[r2SCAN+U] orthorhombic Al₂Fe₂As₂O₉ (space group Pbam): average volume per atom = 11.7 Å3/atom
[r2SCAN meta-GGA] tetragonal TiHfO₄ (space group I4₁/a): average volume per atom = 10.6 Å3/atom
[r2SCAN meta-GGA] orthorhombic Nb₃Ti₂B₂ (space group Pmmn): average volume per atom = 13.8 Å3/atom
[r2SCAN+rVV10] Ba8AgP5 (space group P21/m): average volume per atom = 36.6 Å3/atom